r2SCAN+rVV10 run on low-cristobalite SiO₂(101) (single-silanol coverage: 4.9 nm⁻²), band of the Si-O stretch of OH bonded to Si (mixed with the bend of OH bonded to Si; motion of the slab's own bonds; 9 modes per cell) at the reacting site before the step O-H* + Hf(OiPr)4 → O-Hf(OiPr)3* + iPrOH, computational cell 1.6 nm² in area finished: average length of the bonds undergoing the stretching vibration = 1.630 Å, k∥ (Cartesian, interatomic, along the bond) = 26.3 eV/Å², proportion of the band due to the named motion = 54 %